| crystal | method | remark | ideal work of separation [J m-2] |
|---|---|---|---|
| chromium monoboride (111) [Cmcm] deposited on KPrTe2(0001) [R-3m] | r2SCAN+rVV10 | this method failed a lab check: work of separation | 0.404 |